Calculated properties

Ca2PdPt5Al4 (Cmmm) by PBEsol -> bulk modulus K 143 GPa
Nb5In2(100) surface (C2/m, no. 12), 5.0 Å thick by r2SCAN+SOC (remark: doubtful: it includes the strain energy of another functional's geometry) -> surface formation energy 2.00 J m-2
ordered CsMg0.5Cd0.5Sb0.5As0.5 (I2_12_12_1, no. 24) by PET-OMat-S (machine-learned potential) -> polycrystalline shear modulus in the Voigt-Reuss-Hill approximation 11.13 GPa, VRH Young's modulus 26.94 GPa, maximum zone-centre phonon frequency ω_max of the modelled cell 227.6 cm⁻¹, mixing energy relative to Cs2MgCdAs2 and Cs2MgCdSb2 in the P-4m2 structure 8.518 meV atom⁻¹, Voigt-Reuss-Hill Poisson ratio ν_VRH 0.211, polycrystalline longitudinal sound velocity 2.547 km/s
Au2Al, slab cut parallel to the (110) plane, thickness ~8 Å, In replacing the outermost Al atoms by HSEsol -> computed E_gap 0.00 eV
W3VS7Se (Pm, no. 6), neutral missing S atom (Va_S) (site 2 of 7), 24-atom simulation cell by r2SCAN+D3(BJ) -> mean radial displacement of the defect's first coordination shell (positive outward) -0.038 angstrom, max. displacement of host atoms 0.056 angstrom
CsK3Cu2P2 (Pm) by r2SCAN -> lattice parameter along the a axis 6.006 angstrom, lattice parameter b 5.825 angstrom, lattice parameter c 6.716 angstrom
damiaoite (PtIn2), Mn substitutional on Pt (Mn_Pt), 1 out of 8 by r2SCAN -> mean density of states in a window of roughly ±0.4 eV centred on EF 0.389 states/eV per atom, spin polarisation in the vicinity of the Fermi level -4.91 %, total magnetic moment per cell 3.636 Bohr magnetons, max. atomic spin moment ms 3.847 Bohr magnetons
Au2Ag (Fddd, no. 70), Cd substitutional on Ag (Cd_Ag), 1 out of 8 by r2SCAN -> mean density of states in a window of roughly ±0.4 eV centred on EF 0.279 states/eV per atom
SrCoTeO5 (C2/c), (110) surface, 10.4 Å film by HSE06 -> average nearest-neighbor distance 1.974 angstrom, film thickness measured between the outermost atomic centers 8.683 angstrom, minimum distance between any two atoms 1.831 angstrom
InBr2(001) surface (Pnna, no. 52), 10.3 Å thick by HISS -> computed E_gap 4.08 eV
SrPd2ZnAl (I-4m2, no. 119) by r2SCAN -> heat of formation -0.65 eV/atom
Ra2CaSeO6 (Fm-3m, no. 225), neutral missing O atom (V_O), 40-atom simulation cell by PBEsol (remark: doubtful: the cell isn't fully relaxed) -> computed width of the largest electronic gap close to EF 1.274 eV, computed electronic gap between occupied and empty levels 1.078 eV